Q: What does DFT-r2SCAN give for TaU2Na3N6 [C2/m, #12]?
A: The mean atoms-in-molecules (AIM) basin volume for Na is 8.7 Å3, the mean atoms-in-molecules (AIM) basin volume for U is 16.4 Å3, the mean atoms-in-molecules (AIM) basin volume for Ta is 10.6 Å3 and the mean atoms-in-molecules (AIM) basin volume for N is 16.2 Å3.

Task: estimate the r²SCAN+rVV10 result for BiAcLaN [P4/nmm, #129].
Answer: mean atoms-in-molecules (AIM) basin volume for La 21.1 Å3, mean atoms-in-molecules (AIM) basin volume for Ac 28.6 Å3, mean atoms-in-molecules (AIM) basin volume for Bi 50.1 Å3 and mean atoms-in-molecules (AIM) basin volume for N 16.2 Å3

Q: What does DFT-r2SCAN give for Zr2ZnBaN4 [Cmcm, #63]?
A: The mean atoms-in-molecules (AIM) basin volume for Ba is 21.5 Å3, the mean atoms-in-molecules (AIM) basin volume for Zn is 9.4 Å3, the mean atoms-in-molecules (AIM) basin volume for Zr is 11.3 Å3 and the mean atoms-in-molecules (AIM) basin volume for N is 14.4 Å3.

Q: What does DFT-r2SCAN give for Ga3Zn4CuBa2 [P-4m2, #115]?
A: The mean atoms-in-molecules (AIM) basin volume for Ba is 26.1 Å3, the mean atoms-in-molecules (AIM) basin volume for Cu is 18.6 Å3, the mean atoms-in-molecules (AIM) basin volume for Zn is 19.3 Å3 and the mean atoms-in-molecules (AIM) basin volume for Ga is 22.4 Å3.